Computed values

When the solute Pb on the (111) surface of copper in No. 225 (fcc-site adsorption of Pb on the 12.4 Å wide terraces of unreconstructed (557), A steps ({100} microfacets), 1 adatom per 7.6 Å of step) is calculated with GGA-PBEsol, the height h above the ideal (unrelaxed) terrace is 2.13 angstrom and the minimum Pb-Cu distance is 2.65 angstrom.